Calculated properties

## Li2TeIBr5 [#8], ε_[100] = +2%, uniaxial
PBEsol+D3(BJ) results
calculated smallest direct gap: 1.727 eV

## CuCo5 [P-62m]
PBEsol results
volume: 10.5 Å³/atom